DFT results

Crystal & Symmetry & Case & Functional & Remark & Result \\
\hline
Cu2VGaO4 & P-6m2 & on the lattice of Cu2AlGaO4 & r2SCAN meta-GGA & - & average nearest-neighbor distance 1.850 Å; mean V-site bond distance (CN = 6) 1.984 Å \\
monoclinic ZrTi$_{3}$Se$_{12}$ & Cm & -1% uniaxial deformation along [100] & rev-vdW-DF2 & - & electronic density of states near the Fermi level (within about 0.4 eV) 0.241 states/eV per atom; E$_{strain}$ 0.816 meV/atom; uniaxial stress (tension positive) -1.160 GPa \\
Mn3As & Pm-3n & - & DFT-LDA & doubtful: it includes the strain energy of another functional's geometry & ΔH$_{f}$ 0.02 eV per atom \\
monoclinic Pb$_{3}$Cd$_{3}$SeTe$_{5}$ & Cm & - & HSE06 hybrid DFT & - & theoretical direct gap E$_{g}$,dir 0.640 eV \\
tetragonal Nb$_{4}$Cd$_{3}$ & I4/mmm & - & PET-OMat-S (machine-learned potential) & - & minimum optical phonon frequency ω$_{min}$ at the Γ point (imaginary modes negative) 63.76 cm^-1 \\
Cd6S3SeTe2 & Cm & - & DFT (PBEsol) & - & lattice parameter a 15.93 Å; unit-cell edge length b 4.318 Å; lattice parameter c 10.27 Å; ρ$_{calc}$ 5.394 g/cm³; average nearest-neighbor distance 2.595 Å; interaxial angle β in the conventional cell 105.7 degrees \\
tetragonal Hf$_{4}$Fe$_{3}$Ir & P4/mmm & - & HSE12s & doubtful & electron spin polarization in an energy window around E$_{F}$ -23.53 % \\
trigonal TaNb$_{6}$WC$_{4}$ & P3m1 & -1% isotropic strain within the (0001) plane & PBEsol+DMFT & - & theoretical E$_{gap}$ 0.00 eV \\
Hf3SnSe3Te5 & P3m1 & at 3 GPa & r2SCAN meta-GGA & - & theoretical E$_{gap}$ 0.00 eV \\
tetragonal MgPt$_{2}$Al & P4/mmm & -0.5% uniaxial deformation along [001] & MS0 & - & electronic density of states near the Fermi level (within about 0.2 eV) 0.251 states/eV per atom; mean carrier speed at the Fermi energy 8.152 10⁵ m/s; E$_{strain}$ 0.153 meV/atom; uniaxial stress (tension positive) -0.791 GPa \\
rhombohedral Ti$_{2}$SbBi & R$\bar{3}$m & - & DFT-LDA & - & electronic density of states near the Fermi level (within about 0.2 eV) 0.915 states/eV per atom; mean carrier speed at the Fermi energy 2.309 10⁵ m/s \\
tetragonal FeGaO$_{4}$ & I4$_{1}$md & under biaxial strain of +1.6% in the (001) plane, other dimensions fixed & HSE06 hybrid DFT & - & theoretical direct gap E$_{g}$,dir 1.070 eV; maximum spin magnetic moment on a single atom 2.678 μ_B \\
Ge2MgS2Te & P-3m1 & - & TASK & - & electron band mass 0.27 m_e \\
rhombohedral Sb$_{2}$Se$_{2}$Te & R$\bar{3}$m & +1% uniaxial deformation along [0001] & B3LYP+SOC & - & theoretical direct gap E$_{g}$,dir 1.053 eV \\
rhombohedral AuCu$_{2}$Sn$_{4}$ & R$\bar{3}$m & - & PET-OMat-S (machine-learned potential) & - & Hill-averaged shear modulus G$_{H}$ 20.37 GPa; Young's modulus (Voigt–Reuss–Hill average) 55.62 GPa; elastic stiffness coefficient c$_{11}$ 94.60 GPa; elastic stiffness coefficient c$_{12}$ 64.03 GPa; elastic stiffness coefficient c$_{13}$ 48.19 GPa; elastic stiffness coefficient c$_{33}$ 110.1 GPa \\
tetragonal AgLi$_{2}$PSe$_{4}$ & I$\bar{4}$2m & - & r2SCAN meta-GGA & - & ρ$_{calc}$ 4.198 g/cm³; average nearest-neighbor distance 2.352 Å; lattice parameter a 5.897 Å; mean Li-site bond distance (CN = 4) 2.505 Å \\
MgHg2Zn3Se6 & Cm & - & DFT (PBEsol) & doubtful: the gap is so narrow that the bands may be inverted & electron band mass 0.05 m_e \\
tetragonal Mg$_{4}$Bi$_{2}$N & I4/mmm & - & r2SCAN meta-GGA & - & lattice parameter a 4.353 Å; lattice parameter c 14.96 Å; ρ$_{calc}$ 6.201 g/cm³; average nearest-neighbor distance 2.397 Å \\
rhombohedral Sc$_{4}$Si$_{3}$GeO$_{14}$ & R$\bar{3}$m & - & DFT (PBEsol) & - & median ħω of optical transitions 8.569 eV \\
monoclinic Lu$_{2}$TaNbN$_{4}$O$_{2}$ & Pm & - & DFT (PBEsol) & - & electron band mass 1.34 m_e \\
MnNi3Co2 & Amm2 & - & r2SCAN meta-GGA & doubtful & volume per atom 11.1 Å³ per atom \\
HfW3Se5Te3 & P3m1 & - & rVV10 & - & electronic density of states near the Fermi level (within about 0.4 eV) 0.527 states/eV per atom; Hill-averaged shear modulus G$_{H}$ 22.54 GPa; Young's modulus (Voigt–Reuss–Hill average) 56.58 GPa; elastic stiffness coefficient c$_{11}$ 97.47 GPa; elastic stiffness coefficient c$_{12}$ 7.37 GPa; elastic stiffness coefficient c$_{13}$ 25.10 GPa \\
alpha-TiPt & - & +3% uniaxial deformation along [010] & MEAM (force field) & - & E$_{strain}$ 5.122 meV/atom; uniaxial stress (tension positive) 3.168 GPa \\
monoclinic PbSn$_{5}$Se$_{6}$ & C2/m & - & r2SCAN meta-GGA & - & ΔH$_{f}$ -0.45 eV per atom \\
rhombohedral SnSc$_{6}$Te$_{10}$ & R$\bar{3}$m & - & HSE06+D3(BJ) & - & theoretical E$_{gap}$ 0.60 eV \\
tetragonal SiGe & P$\bar{4}$m2 & +1.5% isotropic strain within the (100) plane & r²SCAN-L & - & volume per atom 21.9 Å³ per atom \\
rhombohedral ZrTaCr$_{2}$C$_{4}$ & R$\bar{3}$m & - & PET-OMat-S (machine-learned potential) & without LO-TO splitting & top zone-centre optical mode 644 cm^-1 \\
CClSb & I4mm & at 1.5 GPa & MS0 & - & theoretical E$_{gap}$ 1.93 eV \\
Hg3Be5S7Se & P3m1 & +1.6% biaxial strain in the (10-10) plane & HSE06 hybrid DFT & - & theoretical E$_{gap}$ 1.13 eV \\
trigonal Cd$_{3}$SSe$_{2}$ & P3m1 & - & r2SCAN meta-GGA & - & volume per atom 27.7 Å³ per atom \\
Bi2Ge2S7 & C2/m & - & DFT (PBEsol) & - & median ħω of optical transitions 2.970 eV \\
cubic LiCoC$_{4}$O$_{4}$ & P$\bar{4}$3m & at p = 2 GPa & PET-OMat-S (machine-learned potential) & - & volume per atom 16.8 Å³ per atom \\